Simulation summary

Q: What does DFT (PBEsol) give for YCuBi2 (P4/nmm)?
A: The volume is 23.8 Å³ per atom.

Task: estimate the SevenNet-0 (machine-learned potential) result for CaY₂GaO (P4/mmm, tetragonal).
Answer: volume 20.8 Å³ per atom

Q: What does PET-OMAD-S (machine-learned potential) give for Mg2GaAl2 (P2/m)?
A: The volume is 18.4 Å³ per atom.

Q: What does r2SCAN meta-GGA give for Zn₂PCl (I4̄2d, tetragonal)?
A: The volume is 21.8 Å³ per atom.

Task: estimate the SevenNet-l3i5 (machine-learned potential) result for Sr₄RuO₆ (R3̄c, rhombohedral).
Answer: volume 15.2 Å³ per atom

Q: What does PET-OMat-S (machine-learned potential) give for Ga6PAs5 (C2)?
A: The volume is 23.3 Å³ per atom.

Q: What does DFT (PBEsol) give for Sr₂CdAl₇ (P4̄m2, tetragonal)?
A: The volume is 22.1 Å³ per atom.

Q: What does PBEsol+D3(BJ) give for Mg₆SSe₅ (P31m, trigonal)?
A: The volume is 25.3 Å³ per atom.

Task: estimate the DFT (PBEsol) result for Sc₃SeS₂ (C2/m, monoclinic).
Answer: volume 18.0 Å³ per atom

Q: What does HSE06 hybrid DFT give for TiZrCoSi₂ (F222, orthorhombic)?
A: The volume is 15.5 Å³ per atom.

Q: What does PET-MAD-S 1.6 (machine-learned potential) give for Pt2Sn5 (R-3m)?
A: The volume is 24.0 Å³ per atom.

Task: estimate the DFT (PBEsol) result for Ta₅WC₆ (C2/m, monoclinic).
Answer: volume 10.8 Å³ per atom